CaTiO3 in Imma, mobile holes (h⁺) / r2SCAN + spin-orbit coupling / largest ratio of power factor to scattering time at 300 K: 13 ×10¹⁰ W/(m K² s) / largest ratio of power factor to scattering time at 600 K: 40 ×10¹⁰ W/(m K² s) / largest ratio of power factor to scattering time at 900 K: 62 ×10¹⁰ W/(m K² s)
NaNd3GeS7 in P63 / r²SCAN / highest phonon frequency ω_max: 436 1/cm / highest LO phonon frequency at Γ: 436 1/cm / average phonon frequency: 201 1/cm / Debye temperature θD from the average phonon frequency: 385 K / widest gap in the phonon density of states: 57 1/cm / zero-point energy correction: 37.3 meV per atom